crystal, symmetry, system, functional, remark, ionization potential [eV], expt.
perovskite sodium magnesium fluoride, "Pnma, #62", "(100) surface plane, 8.2 Å slab", PBE, -, 7.82, -
Al2BN3, "Cmc21, #36", "(100) surface plane, 13.4 Å slab", LDA, -, 5.25, -
CuPt-ordered GaP0.5As0.5, -, "(11-20) surface plane, 3.9 Å slab", HSEsol, -, 5.87, -
ordered Hf0.5Zr0.5S2, "C2/m, #12", "atomically thin sheet, 1L", HSE06@PBE, -, 6.96, -
Mn2PAsS6, -, sheet, PBE, doubtful, 4.81, -
In2AlSb3, "P3m1, #156", "(11-20) surface plane, 4.5 Å slab", LDA, -, 4.99, -
Li2AgAlN2, "Pmn21, #31", "(100) surface plane, 4.8 Å slab", LDA, "doubtful: the cells may differ in a second way, such as a distortion that only some of them made, so their differences needn't come from the stated change", 3.68, -
Hf2ZrS3Se3, "Cm, #8", "atomically thin sheet, 1L", LDA, -, 5.92, -
ordered GaSe0.25S0.75, "Cm, #8", "atomically thin sheet, 1L", PBEsol+D3(BJ), doubtful, 6.04, -
BiSbSe2Te, "R3m, #160", "atomically thin sheet, 2 layers thick", LDA, -, 5.53, -
phosphorus, -, "Si at a substitutional site in a sheet, 1-in-32 replacement", LDA, -, 5.79, -
In2PBr, "Pmn21, #31", "(100) surface plane, 6.2 Å slab", PBEsol+D3(BJ), -, 4.66, -
wurtzite gallium(III) phosphide, "P63mc, #186", "(10-10) surface plane, 10.0 Å slab", rSCAN, -, 5.57, GaP (F-43m): ionisation energy 5.86 eV
ordered Mg0.6Zn0.4O, -, "slab cut parallel to the (100) plane, film thickness ~13 Å, {211}-oriented with respect to the parent cubic axes, Sn in place of the outermost Zn", r2SCAN, -, 5.20, -
ordered Hf0.5Zr0.5Se2, "I-4m2, #119", "(100) surface plane, 7.9 Å slab", PBEsol, -, 5.44, -
zinc-blende indium(III) antimonide, "F-43m, #216", "(110) surface plane, 4.7 Å slab", r2SCAN, -, 5.02, "ionisation energy 4.77 eV (single crystal, (110) face, photoelectric threshold)"
θ-aluminum oxide, -, "(100) surface plane, 11.6 Å slab", PBE, -, 6.93, -
Ge2Si, "C2/c, #15", "(001) surface plane, hydrogen-terminated film, 9.7 Å thick", HSE06@PBE, -, 4.87, -
stannic oxide, "P3221, #154", "(0001) surface plane, 8.5 Å slab", HSE06@PBE, -, 8.91, SnO2 (P42/mnm): ionisation energy 7.9 eV
GaSe, -, "neutral Se vacancy in a sheet, 36-atom cell", LDA, doubtful, 5.46, -
WMo2S6, Cm, "sheet, 1 layer", PBEsol, -, 5.94, -
BaNCSCl, "P21/m, #11", "(010) surface plane, 7.0 Å slab", LAK, -, 5.71, -
WSTe, "R3m, #160", "atomically thin sheet, 1L", PBE, doubtful, 5.70, -
ilmenite-type magnesium metastannate, "R-3, #148", "(0001) surface plane, 4.7 Å slab", LDA, -, 5.65, -